{"formula": "C16H20Mo6N6NiO22", "sg": "P-1", "xc": "r²SCAN+rVV10", "effective mass of holes in the b direction [m₀]": 3.4}
{"formula": "K3Ce2NpN6", "sg": "C2/m", "xc": "r²SCAN", "hole mass along the a-axis [m₀]": 1.5, "effective mass of holes in the b direction [m₀]": 1.6, "effective hole mass along the ab-plane normal [m₀]": 20}
{"formula": "Y2CdF8", "sg": "C2/m", "xc": "r²SCAN", "effective mass of holes in the b direction [m₀]": 5.8, "hole effective mass m_h* at 11° to the [10−1] axis [m₀]": 13, "hole effective mass at 29° from the c* axis [m₀]": 20}
{"formula": "C11H14ClNO2", "sg": "P21", "xc": "r²SCAN+rVV10", "effective mass of holes in the b direction [m₀]": 1.9, "m*_h (∥ [101]) [m₀]": 28}
{"formula": "PtSe2Br6", "sg": "P-1", "xc": "r²SCAN+rVV10", "hole effective mass m_h* at 14° to the [1−10] axis [m₀]": 0.58, "hole effective mass m_h* at 7° to the [110] axis [m₀]": 7.8, "hole effective mass at 7° from the c* axis [m₀]": 29}
{"formula": "CsMn2SnCl8", "sg": "P-3", "xc": "r²SCAN+U+rVV10", "hole effective mass in the ab plane [m₀]": 18, "c-axis hole effective mass [m₀]": 9.3}
{"formula": "C7H4EuO5P", "sg": "Pna21", "xc": "r²SCAN+rVV10", "c-axis hole effective mass [m₀]": 1.1, "effective mass of holes in the b direction [m₀]": 3.7}
{"formula": "NaMn(SO4)2", "sg": "P-1", "xc": "r²SCAN+U", "m_h* (8° from b*) [m₀]": 1.0, "hole effective mass at 4 degrees from the crystallographic a direction [m₀]": 3.5, "hole effective mass at 4° from the c* axis [m₀]": 9.3}
{"formula": "ordered Cs0.75K0.25F", "sg": "Cmmm", "xc": "r²SCAN", "hole mass along the a-axis [m₀]": 1.5, "c-axis hole effective mass [m₀]": 1.6, "effective mass of holes in the b direction [m₀]": 20}
{"formula": "PbGe(PO4)2", "sg": "C2/c", "xc": "r²SCAN", "hole effective mass at 23° from the c* axis [m₀]": 1.4, "effective mass of holes in the b direction [m₀]": 2.5, "hole effective mass m_h* at 3° to the [10−1] axis [m₀]": 4.7}
{"formula": "Ba2Cu2ThTe5", "sg": "C2/m", "xc": "r²SCAN+rVV10", "effective mass of holes in the b direction [m₀]": 0.60, "hole effective mass at 11 degrees from the crystallographic a direction [m₀]": 0.82, "hole effective mass at 11° from the c* axis [m₀]": 1.4}
{"formula": "Ba4BiAsO", "sg": "I4mm", "xc": "r²SCAN+rVV10", "hole effective mass in the ab plane [m₀]": 0.26, "c-axis hole effective mass [m₀]": 1.5}